formula; case; method; remark; shortest C(adsorbate)-Sn(surface) bond length [Å]; largest change in Ga-C bond length on adsorption [Å]; largest change in C-H bond length on adsorption [Å]
GaMe3 adsorbed on bare rutile SnO2(110); coverage 0.78 per nm², intact; r2SCAN+rVV10; at best metastable, as a reacted form is lower in r2SCAN+rVV10; 2.77; -0.020; 0.012